At the r²SCAN level, Ta$_2$Sr$_4$O$_9$ in No. 60 shows a nearest-neighbour Ta–O distance of 1.89 angstrom and a nearest-neighbour Sr–O distance of 2.35 angstrom.
At the r2SCAN+rVV10 level, NpTlNa$_2$Cl$_6$ in No. 146 shows a nearest-neighbour Na–Cl distance of 2.72 angstrom, a nearest-neighbour Np–Cl distance of 2.75 angstrom and a nearest-neighbour Tl–Cl distance of 3.10 angstrom.
According to r²SCAN, IrPb$_2$NaO$_6$ in No. 146 has a nearest-neighbour Ir–O distance of 1.94 angstrom, a nearest-neighbour Na–O distance of 2.27 angstrom and a nearest-neighbour Pb–O distance of 2.29 angstrom.
According to r²SCAN, Lu2RuB6 in Pbam has a distance between nearest boron atoms of 1.72 angstrom, a nearest-neighbour Ru–B distance of 2.31 angstrom and a nearest-neighbour Lu–B distance of 2.54 angstrom.
According to r²SCAN, GaNi$_7$Sb$_2$ in No. 139 has a nearest-neighbour Ni–Ga distance of 2.48 angstrom, a distance between nearest nickel atoms of 2.48 angstrom and a nearest-neighbour Ni–Sb distance of 2.54 angstrom.
At the r²SCAN level, Cd$_2$KFr$_3$F$_9$ in No. 164 shows a nearest-neighbour Cd–F distance of 2.15 angstrom, a nearest-neighbour K–F distance of 2.55 angstrom and a nearest-neighbour Fr–F distance of 3.19 angstrom.
According to r2SCAN+rVV10, ScY$_3$Sb$_2$ in No. 71 has a nearest-neighbour Y–Sc distance of 3.11 angstrom, a nearest-neighbour Sc–Sb distance of 3.12 angstrom and a nearest-neighbour Y–Sb distance of 3.13 angstrom.
According to r²SCAN, cubic BaSi$_2$ has a distance between nearest silicon atoms of 2.45 angstrom and a nearest-neighbour Ba–Si distance of 3.40 angstrom.
According to r2SCAN+U, VFeEu$_2$O$_6$ in No. 14 has a nearest-neighbour V–O distance of 1.88 angstrom, a nearest-neighbour Fe–O distance of 2.01 angstrom and a nearest-neighbour Eu–O distance of 2.39 angstrom.
According to r²SCAN, Zn$_9$Ni$_2$Ca in No. 191 has a nearest-neighbour Ni–Zn distance of 2.39 angstrom and a distance between nearest calcium atoms of 3.04 angstrom.
According to r2SCAN+rVV10, Na$_2$Ni(CN)$_4$·3H$_2$O in No. 2 has a nearest-neighbour O–H distance of 0.97 angstrom, a nearest-neighbour C–N distance of 1.16 angstrom, a nearest-neighbour Ni–C distance of 1.83 angstrom and a nearest-neighbour Na–O distance of 2.35 angstrom.
At the r²SCAN level, RuV$_2$Nb in No. 123 shows a nearest-neighbour Nb–V distance of 2.65 angstrom and a nearest-neighbour V–Ru distance of 2.65 angstrom.
According to r²SCAN, ordered Mg$_{0.5}$Zn$_{0.5}$Ga in No. 123 has a distance between nearest gallium atoms of 2.88 angstrom and a nearest-neighbour Mg–Zn distance of 2.88 angstrom.
At the r²SCAN level, LuP3Zn3 in P63/mmc, #194 shows a nearest-neighbour Zn–P distance of 2.28 angstrom and a nearest-neighbour Lu–P distance of 2.79 angstrom.
According to r²SCAN, Y4ZnBi in F-43m has a nearest-neighbour Y–Zn distance of 3.00 angstrom and a nearest-neighbour Y–Bi distance of 3.09 angstrom.
At the r2SCAN+rVV10 level, La4Bi2SbSe in P2/m shows a nearest-neighbour La–Se distance of 3.18 angstrom, a nearest-neighbour La–Sb distance of 3.21 angstrom and a nearest-neighbour La–Bi distance of 3.26 angstrom.
At the r²SCAN level, NbFr$_2$F$_6$ in No. 12 shows a nearest-neighbour Nb–F distance of 1.95 angstrom and a nearest-neighbour Fr–F distance of 3.21 angstrom.
At the r2SCAN+rVV10 level, MgCs$_2$GeS$_4$ in No. 70 shows a nearest-neighbour Ge–S distance of 2.23 angstrom, a nearest-neighbour Mg–S distance of 2.42 angstrom and a nearest-neighbour Cs–S distance of 3.58 angstrom.
At the r2SCAN+rVV10 level, C16H8F4I2N2O2 in P-1 shows a nearest-neighbour C–H distance of 1.08 angstrom, a nearest-neighbour O–N distance of 1.29 angstrom, a nearest-neighbour C–F distance of 1.34 angstrom, a distance between nearest carbon atoms of 1.37 angstrom and a nearest-neighbour C–I distance of 2.09 angstrom.
At the r²SCAN level, CuPt$_2$Ti in No. 59 shows a nearest-neighbour Ti–Pt distance of 2.63 angstrom and a nearest-neighbour Pt–Cu distance of 2.68 angstrom.
According to r²SCAN, Zr$_2$N in No. 166 has a nearest-neighbour Zr–N distance of 2.26 angstrom.
At the r²SCAN level, La$_3$O$_7$As in No. 12 shows a nearest-neighbour As–O distance of 1.68 angstrom and a nearest-neighbour La–O distance of 2.34 angstrom.
According to r²SCAN, ZrTiNi2 in Amm2 has a distance between nearest nickel atoms of 2.57 angstrom, a nearest-neighbour Ti–Ni distance of 2.57 angstrom and a nearest-neighbour Zr–Ni distance of 2.61 angstrom.
At the r2SCAN+rVV10 level, Pb3Sb8S15 in C2/c shows a nearest-neighbour Sb–S distance of 2.42 angstrom and a nearest-neighbour Pb–S distance of 2.82 angstrom.
According to r2SCAN+U, SrCrCmZrO$_6$ in No. 160 has a nearest-neighbour Cr–O distance of 1.95 angstrom, a nearest-neighbour Zr–O distance of 2.01 angstrom, a nearest-neighbour distance d(Cm–O) of 2.37 angstrom and a nearest-neighbour Sr–O distance of 2.74 angstrom.
At the r2SCAN+rVV10 level, C10H9NO3 in P-1 shows a nearest-neighbour H–N distance of 1.03 angstrom, a nearest-neighbour C–H distance of 1.08 angstrom, a nearest-neighbour C–O distance of 1.21 angstrom and a distance between nearest carbon atoms of 1.38 angstrom.
According to r²SCAN, U2LiNa3S6 in #12 has a nearest-neighbour U–S distance of 2.70 angstrom, a nearest-neighbour Li–S distance of 2.81 angstrom and a nearest-neighbour Na–S distance of 2.85 angstrom.
According to r²SCAN, Cr$_5$Ge$_3$B in No. 193 has a nearest-neighbour Cr–B distance of 2.14 angstrom, a distance between nearest chromium atoms of 2.45 angstrom and a nearest-neighbour Cr–Ge distance of 2.50 angstrom.
According to r²SCAN, RhLa$_2$ in No. 166 has a nearest-neighbour La–Rh distance of 2.88 angstrom.
According to r²SCAN, SrHg2 in P6/mmm has a distance between nearest mercury atoms of 2.91 angstrom and a nearest-neighbour Sr–Hg distance of 3.50 angstrom.
According to r2SCAN+rVV10, SiH3I in P21/c has a nearest-neighbour Si–H distance of 1.48 angstrom and a nearest-neighbour Si–I distance of 2.48 angstrom.
At the r²SCAN level, InAu$_2$Tm$_2$ in No. 127 shows a distance between nearest gold atoms of 2.87 angstrom, a nearest-neighbour Tm–Au distance of 2.89 angstrom and a nearest-neighbour Au–In distance of 3.08 angstrom.